Ag2GaBSe4 (I-4, No. 82) | r²SCAN+rVV10 | εs: 11
CsNb3Te6 (P-1, No. 2) | r2SCAN | calculated density: 5.43 g/cm^3 | decomposition energy (negative if stable): 5 meV per atom | energy of cohesion: 4.06 eV atom⁻¹ | DOS at EF: 0.28 per eV per atom
ScTiN2 (P4/mmm) | r2SCAN | calculated density: 4.85 g/cm^3 | decomposition energy (negative if stable): 37 meV per atom | energy of cohesion: 6.60 eV atom⁻¹ | DOS at EF: 0.28 per eV per atom
BaCu2SeS (I4mm, No. 107) | r²SCAN, quasi-harmonic to first order | r2SCAN-calculated average linear thermal expansivity at T = 300 K: 24.9 ppm/K | r2SCAN Grüneisen parameter γ at 300 K: 2.47 | isochoric temperature derivative of pressure at 300 K from r2SCAN: 4.83 MPa/K
Pt3B2 (R-3c, No. 167) | time-dependent LDA | main peak position of the TDDFT energy-loss function: 29.3 eV
TlLaCd3Se5 (P3m1, No. 156) | r²SCAN+rVV10 | volume: 30 Å^3/atom
ZnIBr (P222_1, No. 17) | r²SCAN+rVV10 | formation energy per atom: -0.8 eV atom⁻¹
ZrO(SO4) (C2/c) | r2SCAN | formation energy per atom: -2.4 eV atom⁻¹